DFT results

amorphous SiO2 with 4.1 OH/nm², reaction C2H3O2* + H2O → AcOH + OH* at a full inhibitor layer of acetic acid (bound by AcOH + OH* → C2H3O2* + H2O; 3.4 per nm²), supercell area 1.45 nm², p_gas = 10 Pa
functional: transition-state theory on ωB97M-V//r2SCAN+rVV10
remark: r2SCAN+rVV10 missed its lab check on layers' densities and losses; one patch of a glass that a learned potential made; the saddle covers only part of the step; the slab has a lower form
Arrhenius activation energy of the reaction from the adsorbed state (250 °C): 0.55 eV
log10 of the rate constant of the reaction from the adsorbed state in s⁻¹ (250 °C): 6.3
log10 of the reverse rate constant in s⁻¹ (250 °C): 6.5
log10 of the reaction probability per collision (250 °C): -5.6